Computed values

Calculations on a vacancy of Al next to interstitial H in theta-Al2O3 [C2/m] (charge -1, spin 1/2, on the Al site with 4 O at a mean 1.77 Å, about Cs symmetry, nucleus: Al with 4 O at 1.75 to 1.80 Å, 4.32 Å from the atom with the most spin, mean of 2 alike) with HSE06 hybrid DFT yield a quadrupole coupling eQVzz/h of ²⁷Al of 5.57 MHz, a field-gradient asymmetry η of 0.68 and a net spin on the atom (in its Voronoi cell) of 0.000 electrons.